r2SCAN on r2SCAN+rVV10 geometries run on unsupported 7-cation-layer slab model of the (0001) surface of α-Al2O3 (corundum, R-3c), orientation referred to a 4.8 × 4.8 × 13.0 Å cell, 2×2 in-plane repeat, clean slab, 2 Mg replacing Al and 1 O vacancy per 78 Å² lateral cell, dopants in the central slab layers (remark: not checked against measurements) finished: solution energy (taking up rock-salt MgO and giving off corundum) = 1.592 eV per Mg, magnitude of the change on doping in the vacuum-level step = 0.00 eV